DFT results

According to r2SCAN on HSE06 geometries, an Al_Hf-Al_Hf pair in orthorhombic HfO₂ [Pca2₁] (charge -1, spin 1/2, about C1 symmetry, nucleus: Al with 5 O at 1.87 to 2.18 Å, part of the defect, 2.73 Å from the atom with the most spin) (remark: this charge is never the stable one; the electron may be partly the host's own) has a ²⁷Al quadrupolar coupling constant of 6.22 MHz and a Voronoi atomic spin population ρ of -0.002 electrons.

According to HSE06, a V_O-Ca_Al pair in α-Al₂O₃ [R3̄c] (charge 0, spin 1/2, about C1 symmetry, nucleus: Al with 5 O at 1.80 to 1.97 Å, 2.91 Å from the atom with the most spin) has a ²⁷Al quadrupolar coupling constant of 3.74 MHz, a quadrupolar asymmetry parameter ηQ of 0.48, a Voronoi atomic spin population ρ of 0.160 electrons, a PAW-sphere s spin population of the atom of 0.009 electrons, a local p-channel spin population (PAW-sphere projection) of 0.021 electrons and a Nd↑ − Nd↓ in the atom's PAW sphere of 0.012 electrons.

At the HSE06 level, Al on Zr's site next to Ta on Hf's site in HfZrO4 [Pc] (polar orthorhombic phase, Hf and Zr in alternate (001) planes, charge +1, spin 1/2, about C1 symmetry, nucleus: Al with 6 O at 1.92 to 1.98 Å, part of the defect, 1.96 Å from the atom with the most spin) (remark: a lower, rearranged state exists) shows a ²⁷Al quadrupolar coupling constant of 3.21 MHz, a quadrupolar asymmetry parameter ηQ of 0.46, a Voronoi atomic spin population ρ of -0.009 electrons, a PAW-sphere s spin population of the atom of -0.003 electrons, a local p-channel spin population (PAW-sphere projection) of -0.004 electrons and a Nd↑ − Nd↓ in the atom's PAW sphere of -0.001 electrons.

At the PBEsol on HSE06 geometries level, a V_Al-Ge_Al pair in wurtzite AlN [P6₃mc] (charge -1, spin 1/2, about Cs symmetry, nucleus: Al with 4 N at 1.89 to 1.91 Å, 2.79 Å from the atom with the most spin) shows a ²⁷Al quadrupolar coupling constant of 2.73 MHz and a Voronoi atomic spin population ρ of 0.001 electrons.

According to DD-PBE0 on HSE06 geometries, Al on Si's site next to Ti on Hf's site in HfSiO4 [I41/amd] (charge +1, spin 1, about C1 symmetry, nucleus: Al with 4 O at 1.69 to 1.80 Å, part of the defect, 1.8 Å from the atom with the most spin) has a ²⁷Al quadrupolar coupling constant of -14.5 MHz and a Voronoi atomic spin population ρ of -0.006 electrons.

At the DD-PBE0 on HSE06 geometries level, a B_Mg-Al_Mg pair in B1 MgO (charge +1, spin 1/2, about Cs symmetry, nucleus: Al with 6 O at 1.91 to 2.07 Å, part of the defect, 3.5 Å from the atom with the most spin) (remark: the sign means little, as η is near 1) shows a ²⁷Al quadrupolar coupling constant of -2.34 MHz.